Calculated properties

According to r2SCAN+rVV10, the reaction O-AlMe(OiPr)* + OH → O-Al(OH)(OiPr)* + Me (ligand's substitution by a radical; following O-H* + AlMe2(OiPr) → O-AlMe(OiPr)* + CH4; the grafted Al is bonded to one O and one OH of the surface) on α-cristobalite SiO2(101) with 4.9 single silanols per nm² (1.63 nm² cell) (remark: not checked against measurements; a barrierless path may exist; an electron probably moves on adsorption; the saddle may be that of another motion; the surface has already gained unpaired spins) has an Ea from the adsorbed state of 0.37 eV.